We ran r²SCAN+rVV10 with HSE06 band edges on a lithium atom occupying a mercury lattice site in HgGa4As4Se (R3m, no. 160) (defect formation energy minimized over growth conditions) and found that its formation energy with Fermi level in mid gap is 0.42 eV.
We ran DFT (r2SCAN) on the ordered BeSnAs1.5P0.5(11-1) surface (C2, no. 5) (top layer P, then BeSn, from the bulk band edges) and found that its ionization energy is 5.2 eV.
When the β-WSi2(10-11) surface (top layer 2 Si, then Si) is calculated with DFT (r2SCAN), the work function is 4.9 eV. Experiment gives WSi2 (I4/mmm) a work function of 4.7 eV (300 K).
We ran DFT (r2SCAN) on Y2IrO6 (P21/c, no. 14) and found that its net moment is 0.0 μB/atom.
We ran r²SCAN with HSE06 band edges on hydrogen in an interstitial position in Bi4V2O11 (Cm, no. 8) (defect formation energy minimized over growth conditions) (remark: further charges may be stable; The perfect crystal gains by a distortion that a defect or a carrier set off in another calculation, so it is probably unstable at 0 K, and these numbers are for the undistorted form) and found that its formation energy with Fermi level at valence band top (charge +1) is -1.63 eV and its formation energy with Fermi level at valence band top (charge 0) is 1.16 eV.
We ran DFT (r2SCAN) on the (110) surface of FePd7 (Fm-3m) (ending in 4 Pd over FePd3) and found that its work function is 4.6 eV.
We ran hybrid DFT (HSE06) on the chalcopyrite ZnGeAs2(001) surface (top layer half a plane of As, then ZnGe, from the bulk band edges) and found that its ionization energy is 5.3 eV.
We ran r²SCAN with HSE06 band edges on Y vacancy in Sr2YSbO6 (P21/c) and found that its transition level above valence band (+3/+1) is 1.06 eV, its transition level below conduction band (+3/+1) is 4.71 eV, its transition level above valence band (+1/0) is 1.32 eV, its transition level below conduction band (+1/0) is 4.45 eV, its transition level above valence band (-2/-3) is 1.80 eV and its transition level below conduction band (-2/-3) is 3.97 eV.
When the Zr3PdPt2In2Ga(102) surface (Amm2, no. 38) (top layer 2 Pt, then 2 Zr) is calculated with DFT (r2SCAN), the work function is 4.2 eV.
We ran DFT (r2SCAN) on a neutral lanthanum vacancy defect in LaCoGe3 (I4mm, no. 107) (La-rich chemical potentials) and found that its defect formation energy is 4.1 eV.
When the CaMg3SiN4(110) surface (I41/a, no. 88) (top layer N, then Ca, Ca and N) is calculated with DFT (r2SCAN), the surface energy is 1.7 J/m2.
We ran r²SCAN with HSE06 band edges on a fluorine atom occupying an oxygen lattice site in ordered Ba0.5Ca0.5O (Pnma, no. 62) (4c site (0.16, 0.25, 0.75), most favorable growth conditions for this defect) (remark: further charges may be stable) and found that its formation energy with Fermi level in mid gap is -0.89 eV.